Computed values

Formula & Symmetry & System & Theory & Remark & Indium-115 quadrupole coupling constant eQV_zz/h [MHz] & η \\
\hline
bixbyite In2O3 & Ia-3 & Zr on In's site next to interstitial O, charge 0, spin 1/2, on the In site with 6 O at a mean 2.19 Å, about C1 symmetry, nucleus: In with 6 O at 2.12 to 2.27 Å, 2.59 Å from the atom with the most spin & HSE06 hybrid DFT & this charge is never the stable one; the sign means little, as η is near 1 & 157 & 0.98 \\